Simulation summary

compound & symmetry & system & functional & result \\
\hline
CoNi2Cu2 & No. 166 & biaxial ε∥ = -0.5%, (0001) plane & EAM (force field) & total energy per atom referenced to zero strain 0.596 meV atom⁻¹; mean in-plane stress σ∥ (positive = tensile) -1.701 GPa \\
LaYO3 & P3m1 & +3% uniaxial strain along [11-20], other dimensions held & PET-OMAD-S+D3(BJ) (machine-learned potential) & total energy per atom referenced to zero strain 8.103 meV atom⁻¹; axial stress under uniaxial loading (tensile positive) 6.695 GPa \\
Nb4TaN5 & No. 187 & uniaxial strain ∥ [0001]: -2% & PET-OMAD-S (machine-learned potential) & total energy per atom referenced to zero strain 7.967 meV atom⁻¹; axial stress under uniaxial loading (tensile positive) -12.34 GPa \\
ZrS2 & - & sheet, -0.75% uniaxial strain along a shortest lattice vector & WC & total energy per atom referenced to zero strain 0.649 meV atom⁻¹; uniaxial stress (tension positive) -0.585 N/m \\
Ge2InSbTe5 & No. 8 & biaxial ε∥ = +1.5%, (100) plane & SevenNet-0 (machine-learned potential) & total energy per atom referenced to zero strain 2.649 meV atom⁻¹; mean in-plane stress σ∥ (positive = tensile) 0.835 GPa \\
ScAlN2 & C2/m & +0.8% biaxial strain in the (010) plane & CHGNet 0.3.0 (machine-learned potential) & total energy per atom referenced to zero strain 1.486 meV atom⁻¹; mean in-plane stress σ∥ (positive = tensile) 2.889 GPa \\
InGaN2 & P-4m2 & +3% uniaxial strain along [110] & PET-OMAD-S (machine-learned potential) & total energy per atom referenced to zero strain 4.519 meV atom⁻¹; axial stress under uniaxial loading (tensile positive) 3.717 GPa \\
Sn2Ge3 & No. 166 & biaxial ε∥ = +1.6%, (0001) plane & PET-OMat-S (machine-learned potential) & total energy per atom referenced to zero strain 5.037 meV atom⁻¹; mean in-plane stress σ∥ (positive = tensile) 1.675 GPa \\
In6Se5S & - & ultrathin sheet, biaxial in-plane strain ε = +2.4% & revPBE & total energy per atom referenced to zero strain 6.519 meV atom⁻¹; average in-plane stress (tensile positive) 1.340 N/m \\
HfZr2TiO8 & No. 21 & applied [010]–[100] shear of +4.5% & rev-vdW-DF2 & total energy per atom referenced to zero strain 2.117 meV atom⁻¹; shearing stress 1.154 GPa \\
YGa2AlN4 & Pm & -0.8% biaxial strain in the (001) plane & PET-OMat-S (machine-learned potential) & total energy per atom referenced to zero strain 1.354 meV atom⁻¹; mean in-plane stress σ∥ (positive = tensile) -2.044 GPa \\
h-ScN & P63/mmc & -3% uniaxial strain along [0001], other dimensions held & PBEsol & total energy per atom referenced to zero strain 16.30 meV atom⁻¹; axial stress under uniaxial loading (tensile positive) -13.74 GPa \\
ScInN2 & No. 166 & biaxial ε∥ = +1%, (0001) plane & PBE & total energy per atom referenced to zero strain 3.126 meV atom⁻¹; mean in-plane stress σ∥ (positive = tensile) 3.986 GPa \\
8H-ZnS & P63mc & +4.5% uniaxial strain along [0001], other dimensions held & PBE & total energy per atom referenced to zero strain 15.86 meV atom⁻¹; axial stress under uniaxial loading (tensile positive) 5.411 GPa \\
HfTi3Si4 & No. 31 & biaxial ε∥ = -1.5%, (001) plane & LDA & total energy per atom referenced to zero strain 7.865 meV atom⁻¹; mean in-plane stress σ∥ (positive = tensile) -5.632 GPa \\
Cu2Sb & P4/nmm & -1.5% uniaxial strain along [110] & PET-OMAD-S (machine-learned potential) & total energy per atom referenced to zero strain 0.973 meV atom⁻¹; axial stress under uniaxial loading (tensile positive) -1.357 GPa \\